Computed values

monoclinic silicon disulfide (SiS₂) (P2₁/c), Mo_Si defect, 1 out of 12 by rVV10 -> net spin magnetisation per cell 2 μ_B, max. atomic spin moment m_s 1.239 μ_B
stibnite Sb2S3 (Pnma), C substituting for S (2-fold site), 1 in 24 by vdW-DF-C09 (remark: doubtful) -> net spin magnetisation per cell 0.250 μ_B, max. atomic spin moment m_s 0.203 μ_B
monoclinic ordered In₀.₅Ga₀.₅P₀.₇₅As₀.₂₅ (Cm), Pb_In defect (next to 4 P), 1 out of 8 by vdW-DF (remark: doubtful: the moment doesn't fit the electron count, so bands are partly filled on this k-mesh) -> net spin magnetisation per cell 0.627 μ_B, max. atomic spin moment m_s 0.135 μ_B
rhombohedral Bi2 In1 O6 Sc1 (R3), Sn_Bi defect (site 2 of 2), 1 out of 8 by PBEsol -> net spin magnetisation per cell 1 μ_B, max. atomic spin moment m_s 0.197 μ_B
Cs2AcLaS4 (P2/m), neutral Cs vacancy (site 1 of 2), 32-atom cell by PBEsol (remark: doubtful: the moment doesn't fit the electron count, so bands are partly filled on this k-mesh) -> net spin magnetisation per cell 0.737 μ_B, max. atomic spin moment m_s 0.055 μ_B
SiBiTe3, Pb substituting for Bi in a sheet, 1 in 6 by r2SCAN (remark: doubtful) -> net spin magnetisation per cell 0.500 μ_B, max. atomic spin moment m_s 0.032 μ_B
Na2Te2O7 (Imma), Ag substituting for Na (site 1 of 2), 1 in 8 by optB88-vdW -> net spin magnetisation per cell 0.000 μ_B, max. atomic spin moment m_s 0.000 μ_B
demicheleite-(I) (bismuth sulfoiodide) (Pnma), V_Bi[0] defect, 24-atom simulation cell by LDA -> net spin magnetisation per cell 0.999 μ_B, max. atomic spin moment m_s 0.335 μ_B
rhombohedral Mn1 O6 Ti2 Zn1 (R3), In_Zn defect, 1 out of 4 by HSE06 (remark: doubtful: the run may have ended in a false, metastable or unconverged electronic or spin state) -> net spin magnetisation per cell 21 μ_B
tetragonal Au7 Cu8 V1 (I4/mmm), intermediate pair configuration by r2SCAN (remark: doubtful) -> net spin magnetisation per cell 5.846 μ_B, defect–defect interaction energy (negative if attractive) -0.283 eV
Sr3YRhO6 (R-3c), Mn substituting for Rh, 1 in 4 by r2SCAN -> net spin magnetisation per cell 4 μ_B, max. atomic spin moment m_s 3.424 μ_B
trigonal Cl6 Cs1 La1 Mn1 (P312), Bi_Mn defect, 1 out of 6 by PBEsol -> net spin magnetisation per cell 26 μ_B, max. atomic spin moment m_s 4.442 μ_B
orthorhombic red lead (Pb₃O₄) (Pbam), Tl_Pb defect (site 1 of 2), x_Tl = 16.7% by r2SCAN+rVV10 (remark: doubtful) -> net spin magnetisation per cell 0.126 μ_B, max. atomic spin moment m_s 0.018 μ_B
copper molybdate-III (P-1), Hf_Cu defect, 1 out of 4 by r2SCAN+rVV10 (remark: not the ground state) -> net spin magnetisation per cell 1 μ_B, max. atomic spin moment m_s 0.329 μ_B
SiC2N4 (Pn-3m), Pt substituting for Si, 1 in 8 by r2SCAN+D3(BJ)-ATM -> net spin magnetisation per cell 4 μ_B, max. atomic spin moment m_s 1.498 μ_B
tetragonal Na4 Np1 O5 (I4/m), Np_Na[0] defect, 30-atom simulation cell by HSE06 -> net spin magnetisation per cell 9 μ_B
rhombohedral Al1 Cr3 Mn2 S8 (R-3m), Al_Mn[0] defect, 28-atom simulation cell by r2SCAN -> net spin magnetisation per cell 3.996 μ_B, max. atomic spin moment m_s 4.272 μ_B
In4Ga3Sb7 (Imm2), Ti substituting for In (site 1 of 4), 1 in 8 by BEEF-vdW (remark: doubtful: the moment doesn't fit the electron count, so bands are partly filled on this k-mesh) -> net spin magnetisation per cell 0.694 μ_B, max. atomic spin moment m_s 0.667 μ_B
trigonal Ca1 F6 Ga1 In1 (P312), Hᵢ[0] defect, 27-atom simulation cell by r2SCAN -> net spin magnetisation per cell 1 μ_B, max. atomic spin moment m_s 0.099 μ_B
trigonal ordered AlAs₀.₅Sb₀.₅ (P3m1), V_As[0] defect (site 2 of 2), 32-atom simulation cell by r2SCAN+D3(BJ)-ATM (remark: doubtful: the moment doesn't fit the electron count, so bands are partly filled on this k-mesh) -> net spin magnetisation per cell 0.778 μ_B, max. atomic spin moment m_s 0.087 μ_B
CdI2-type nickel dioxide, Cu_Ni defect, 1 out of 9 by PBEsol+SOC -> net spin magnetisation per cell 0.999 μ_B, max. atomic spin moment m_s 0.376 μ_B, maximum absolute site-resolved orbital moment m_orb 0.026 μ_B
monoclinic Mg1 O6 Po1 Sr2 (C2/m), Bi_Po defect, 1 out of 4 by vdW-DF2 (remark: doubtful) -> net spin magnetisation per cell 0.312 μ_B, max. atomic spin moment m_s 0.027 μ_B
argyrodite Li₆PO₅Cl, V_Li[0] defect, 52-atom simulation cell by PBEsol+D3 -> net spin magnetisation per cell 1 μ_B, max. atomic spin moment m_s 0.703 μ_B
trigonal F6 Ga1 Na1 Sn1 (P312), Cuᵢ[0] defect, 27-atom simulation cell by TASK -> net spin magnetisation per cell 0.999 μ_B, max. atomic spin moment m_s 0.438 μ_B
trigonal ordered W₀.₇₅Mo₀.₂₅SSe₀.₅Te₀.₅ (P3m1), Cl_S defect (site 4 of 4), 1 out of 16 by r2SCAN+D3(BJ) (remark: doubtful) -> net spin magnetisation per cell 0.025 μ_B, max. atomic spin moment m_s 0.034 μ_B
monoclinic strontium arsenide (Sr₃As₂) (C2/m), Se_As defect, 1 out of 14 by B1WC (remark: doubtful) -> net spin magnetisation per cell 1 μ_B
triclinic ordered In₀.₅Ga₀.₅P₀.₇₅Sb₀.₂₅ (P1), Zn_Ga defect (site 2 of 2), 1 out of 8 by r2SCAN (remark: doubtful) -> net spin magnetisation per cell 0.451 μ_B, max. atomic spin moment m_s 0.055 μ_B
Gd2O3 (Ia-3), Rh substituting for Gd (site 1 of 2), 1 in 16 by r2SCAN -> net spin magnetisation per cell 105 μ_B, max. atomic spin moment m_s 6.750 μ_B
triclinic silica (SiO₂) (P1), Nb_Si defect (site 2 of 4), x_Nb = 5% by PBEsol -> net spin magnetisation per cell 1 μ_B
orthorhombic ordered Mg₀.₅Cd₀.₂₅Hg₀.₂₅Te (Amm2), Bi_Te defect (next to 1 Cd, 1 Hg and 2 Mg), 1 out of 16 by r2SCAN (remark: doubtful) -> net spin magnetisation per cell 0.273 μ_B, max. atomic spin moment m_s 0.059 μ_B
monoclinic Co1 F5 Mg1 (C2/c), V_F[0] defect (site 3 of 3), 28-atom simulation cell by r2SCAN+rVV10 (remark: not the ground state) -> net spin magnetisation per cell 15 μ_B, max. atomic spin moment m_s 3.130 μ_B
tetragonal Co1 Pd3 (P4/mmm), Zn_Pd defect (next to 12 Pd), 1 out of 24 by PBEsol (remark: doubtful) -> net spin magnetisation per cell 22.75 μ_B